First-principles data

Within r2SCAN meta-GGA, an In atom (bonded to 5 O; to 7 O without the defect; 2.32 Å from the defect) at an O vacancy (charge 0; the missing O was bonded to 4 In; nearest metals In at 2.0 Å, In at 2.1 Å, In at 2.3 Å, In at 2.8 Å and In at 3.4 Å) in In$_2$O$_3$ in the amorphous phase (remark: not checked against measurements; a learned potential made the glass; the structure isn't a minimum in HSE06; it may ionize in a larger cell; with the core hole its sign may differ) is found to have an initial-state In 1s binding energy relative to the average for indium in the defect-free film of 0.24 eV and an initial-state chemical shift of the In 1s XPS binding energy from the same atom's defect-free value of 0.49 eV. Within r2SCAN meta-GGA, an In atom (bonded to 6 O; 3.85 Å from the defect) at interstitial H (charge -1; as a hydroxyl; nearest metals In at 2.4 Å, In at 2.7 Å, In at 2.7 Å, In at 3.3 Å and In at 3.4 Å) in a-In-Zn-O (cation ratio In:Zn = 2:1) (remark: not checked against measurements; a learned potential made the glass; it may ionize in a larger cell; metals trap two of the electrons, and in HSE06 such forms are almost never as stable as charge +1; without the cell's charged background, about 0.2 eV higher per unit of positive charge; with the core hole its sign may differ) is found to have an initial-state In 1s binding energy relative to the average for indium in the defect-free film of -0.08 eV and an initial-state chemical shift of the In 1s XPS binding energy from the same atom's defect-free value of 0.09 eV. Within r2SCAN meta-GGA, an In atom (bonded to 6 O; 3.11 Å from the defect) at interstitial H (charge -1; as a hydroxyl; nearest metals Ga at 2.4 Å, In at 2.7 Å, Ga at 2.8 Å, Ga at 3.0 Å and Ga at 3.0 Å) in amorphous phase of In-Ga-Zn-O with 3:2:1 cation stoichiometry (remark: not checked against measurements; a learned potential made the glass; metals trap two of the electrons, and in HSE06 such forms are almost never as stable as charge +1; without the cell's charged background, about 0.2 eV higher per unit of positive charge; with the core hole its sign may differ) is found to have an initial-state In 1s binding energy relative to the average for indium in the defect-free film of -0.40 eV and an initial-state chemical shift of the In 1s XPS binding energy from the same atom's defect-free value of 0.42 eV. An In atom (bonded to 5 O; 3.34 Å from the defect) at interstitial H (charge -1; as H on metal; nearest metals Zn at 1.7 Å, Ga at 1.8 Å, In at 2.6 Å, Ga at 3.0 Å and Zn at 3.0 Å) in amorphous phase of In-Ga-Zn-O with 2:1:3 cation stoichiometry was studied in r2SCAN meta-GGA (remark: not checked against measurements; a learned potential made the glass; usually not the lowest form at this charge; without the cell's charged background, about 0.2 eV higher per unit of positive charge; with the core hole its sign may differ), where its initial-state In 1s binding energy relative to the average for indium in the defect-free film equals 0.10 eV and its initial-state chemical shift of the In 1s XPS binding energy from the same atom's defect-free value equals -0.01 eV. Within r2SCAN meta-GGA, an In atom (bonded to 6 O; 2.50 Å from the defect) at interstitial H (charge +1; as a hydroxyl; nearest metals Zn at 2.4 Å, Ga at 2.4 Å, In at 2.4 Å, In at 2.5 Å and Zn at 2.6 Å) in amorphous In-Ga-Zn oxide (In:Ga:Zn = 5:1:3) (remark: not checked against measurements; a learned potential made the glass; without the cell's charged background, about 0.2 eV higher per unit of positive charge; with the core hole its sign may differ) is found to have an initial-state In 1s binding energy relative to the average for indium in the defect-free film of -0.42 eV and an initial-state chemical shift of the In 1s XPS binding energy from the same atom's defect-free value of 0.05 eV. An In atom (bonded to 5 O; 2.57 Å from the defect) at an O vacancy (charge +2; the missing O was bonded to 3 In and 1 Zn; nearest metals Zn at 2.1 Å, In at 2.4 Å, In at 2.5 Å, In at 2.6 Å and In at 3.1 Å) in amorphous In-Zn oxide (In:Zn = 5:1) was studied in r2SCAN meta-GGA (remark: not checked against measurements; a learned potential made the glass; without the cell's charged background, about 0.2 eV higher per unit of positive charge; with the core hole its sign may differ), where its initial-state In 1s binding energy relative to the average for indium in the defect-free film equals 0.07 eV and its initial-state chemical shift of the In 1s XPS binding energy from the same atom's defect-free value equals -0.21 eV. Within r2SCAN meta-GGA, an In atom (bonded to 5 O and 1 H; to 6 O without the defect; 2.00 Å from the defect) at an O vacancy holding one H (charge +1; as H on metal; the missing O was bonded to 3 In; nearest metals In at 2.1 Å, In at 2.2 Å, In at 2.9 Å, In at 3.7 Å and In at 3.7 Å) in amorphous In-Ga-Zn oxide (In:Ga:Zn = 4:1:1) (remark: not checked against measurements; a learned potential made the glass; without the cell's charged background, about 0.2 eV higher per unit of positive charge; with the core hole its sign may differ) is found to have an initial-state In 1s binding energy relative to the average for indium in the defect-free film of -0.14 eV and an initial-state chemical shift of the In 1s XPS binding energy from the same atom's defect-free value of 0.42 eV. An In atom (with a share of the trapped electrons; neighbours O at 2.11, 2.12, 2.24 and 2.24 Å; nearest metal Ga at 2.64 Å; 1.62 Å from the defect) at an O vacancy (charge 0; the missing O was bonded to 2 In and 1 Ga; nearest metals In at 1.6 Å, Ga at 1.8 Å, In at 2.7 Å, Ga at 3.0 Å and Ga at 3.3 Å) in a-In-Ga-O (cation ratio In:Ga = 1:2) was studied in r2SCAN meta-GGA (remark: not checked against measurements; a learned potential made the glass; with the core hole its sign may differ), where its initial-state In 1s binding energy relative to the average for indium in the defect-free film equals 0.02 eV and its initial-state chemical shift of the In 1s XPS binding energy from the same atom's defect-free value equals 0.20 eV. An In atom (bonded to 5 O; 3.59 Å from the defect) at an O vacancy (charge 0; the missing O was bonded to 2 In and 1 Ga; nearest metals In at 1.9 Å, In at 2.1 Å, Ga at 2.2 Å, In at 3.6 Å and In at 3.6 Å) in a-In-Ga-O (cation ratio In:Ga = 2:1) was studied in r2SCAN meta-GGA (remark: not checked against measurements; a learned potential made the glass; it may ionize in a larger cell; with the core hole its sign may differ), where its initial-state In 1s binding energy relative to the average for indium in the defect-free film equals 0.09 eV and its initial-state chemical shift of the In 1s XPS binding energy from the same atom's defect-free value equals 0.05 eV. An In atom (bonded to 5 O and 1 H; to 6 O without the defect; 1.92 Å from the defect) at an O vacancy holding one H (charge -1; as H on metal; the missing O was bonded to 2 In and 2 Zn; nearest metals Zn at 1.9 Å, In at 2.2 Å, In at 2.3 Å, Zn at 2.3 Å and Zn at 3.0 Å) in amorphous phase of In-Ga-Zn-O with 3:1:1 cation stoichiometry was studied in r2SCAN meta-GGA (remark: not checked against measurements; a learned potential made the glass; it may ionize in a larger cell; metals trap two of the electrons, and in HSE06 such forms are almost never as stable as charge +1; without the cell's charged background, about 0.2 eV higher per unit of positive charge; with the core hole its sign may differ), where its initial-state In 1s binding energy relative to the average for indium in the defect-free film equals 0.14 eV and its initial-state chemical shift of the In 1s XPS binding energy from the same atom's defect-free value equals 0.14 eV. Within r2SCAN meta-GGA, an In atom (bonded to 5 O; 3.98 Å from the defect) at an O vacancy holding two H (charge 0; as two H on metals; the missing O was bonded to 1 In, 1 Ga and 1 Zn; nearest metals Ga at 1.7 Å, Zn at 2.1 Å, In at 2.2 Å, Zn at 3.4 Å and Ga at 3.5 Å) in amorphous phase of In-Ga-Zn-O with 2:1:2 cation stoichiometry (remark: not checked against measurements; a learned potential made the glass; with the core hole its sign may differ) is found to have an initial-state In 1s binding energy relative to the average for indium in the defect-free film of 0.01 eV and an initial-state chemical shift of the In 1s XPS binding energy from the same atom's defect-free value of 0.04 eV. An In atom (neighbours O at 2.18, 2.23, 2.24, 2.25 and 2.30 Å; H at 1.77 Å; nearest metal Zn at 2.96 Å; 1.77 Å from the defect) at interstitial H (charge -1; as H on metal; nearest metals In at 1.8 Å, In at 1.9 Å, In at 2.8 Å, Ga at 3.1 Å and In at 3.5 Å) in amorphous phase of In-Ga-Zn-O with 5:1:6 cation stoichiometry was studied in r2SCAN meta-GGA (remark: not checked against measurements; a learned potential made the glass; usually not the lowest form at this charge; includes a lasting rearrangement of the glass; without the cell's charged background, about 0.2 eV higher per unit of positive charge; with the core hole its sign may differ), where its initial-state In 1s binding energy relative to the average for indium in the defect-free film equals -0.08 eV and its initial-state chemical shift of the In 1s XPS binding energy from the same atom's defect-free value equals -0.11 eV. Within r2SCAN meta-GGA, an In atom (bonded to 5 O; 3.74 Å from the defect) at an O vacancy (charge +2; the missing O was bonded to 2 In and 2 Zn; nearest metals Zn at 2.3 Å, In at 2.3 Å, In at 2.4 Å, Zn at 2.9 Å and Zn at 3.2 Å) in amorphous In-Ga-Zn oxide (In:Ga:Zn = 1:1:2) (remark: not checked against measurements; a learned potential made the glass; includes a lasting rearrangement of the glass; without the cell's charged background, about 0.2 eV higher per unit of positive charge; with the core hole its sign may differ) is found to have an initial-state In 1s binding energy relative to the average for indium in the defect-free film of -0.11 eV and an initial-state chemical shift of the In 1s XPS binding energy from the same atom's defect-free value of -0.01 eV. An In atom (bonded to 5 O; to 6 O without the defect; 2.31 Å from the defect) at an O vacancy holding one H (charge -1; as H on metal; the missing O was bonded to 2 In and 1 Ga; nearest metals Zn at 1.6 Å, Ga at 1.7 Å, In at 2.3 Å, In at 2.5 Å and In at 3.7 Å) in amorphous phase of In-Ga-Zn-O with 1:2:1 cation stoichiometry was studied in r2SCAN meta-GGA (remark: not checked against measurements; a learned potential made the glass; metals trap two of the electrons, and in HSE06 such forms are almost never as stable as charge +1; without the cell's charged background, about 0.2 eV higher per unit of positive charge; with the core hole its sign may differ), where its initial-state In 1s binding energy relative to the average for indium in the defect-free film equals 0.30 eV and its initial-state chemical shift of the In 1s XPS binding energy from the same atom's defect-free value equals 0.43 eV. Within r2SCAN meta-GGA, an In atom (bonded to 5 O; 3.90 Å from the defect) at an O vacancy with one H 2.1 Å away (charge -1; as H on metal; the missing O was bonded to 1 Ga and 3 Zn; the metals nearest to the vacant site are Ga at 1.7 Å, Zn at 1.8 Å, Zn at 2.0 Å, Zn at 2.6 Å and Zn at 2.7 Å) in non-crystalline InGaZnO$_4$ formed by cooling at 270 kelvin per picosecond (remark: not checked against measurements; a learned potential made the glass; it may ionize in a larger cell; metals trap two of the electrons, and in HSE06 such forms are almost never as stable as charge +1; includes a lasting rearrangement of the glass; without the cell's charged background, about 0.2 eV higher per unit of positive charge; with the core hole its sign may differ) is found to have an initial-state In 1s binding energy relative to the average for indium in the defect-free film of -0.27 eV and an initial-state chemical shift of the In 1s XPS binding energy from the same atom's defect-free value of -0.38 eV. Within r2SCAN meta-GGA, an In atom (neighbours O at 2.08, 2.12, 2.25 and 2.27 Å; H at 1.75 Å; nearest metal Ga at 3.28 Å; 1.75 Å from the defect) at an O vacancy with one H 2.9 Å away (charge -1; as H on metal; the missing O was bonded to 1 In and 2 Ga; the metals nearest to the vacant site are Ga at 1.4 Å, Ga at 1.6 Å, In at 2.2 Å, Ga at 2.8 Å and Ga at 3.5 Å) in amorphous phase of In-Ga-Zn-O with 2:3:1 cation stoichiometry (remark: not checked against measurements; a learned potential made the glass; metals trap two of the electrons, and in HSE06 such forms are almost never as stable as charge +1; without the cell's charged background, about 0.2 eV higher per unit of positive charge; with the core hole its sign may differ) is found to have an initial-state In 1s binding energy relative to the average for indium in the defect-free film of 0.10 eV and an initial-state chemical shift of the In 1s XPS binding energy from the same atom's defect-free value of -0.36 eV. Within r2SCAN meta-GGA, an In atom (bonded to 5 O; 2.46 Å from the defect) at an O vacancy (charge 0; the missing O was bonded to 3 In and 1 Ga; nearest metals Ga at 1.5 Å, In at 2.0 Å, In at 2.4 Å, In at 2.5 Å and Ga at 3.5 Å) in a-In-Ga-O (cation ratio In:Ga = 1:1) (remark: not checked against measurements; a learned potential made the glass; with the core hole its sign may differ) is found to have an initial-state In 1s binding energy relative to the average for indium in the defect-free film of 0.41 eV and an initial-state chemical shift of the In 1s XPS binding energy from the same atom's defect-free value of 0.33 eV.